Computed values

Within LDA, Co4Pt5Cd (space group P4/mmm) is found to have a formation energy of -0.1 eV/atom.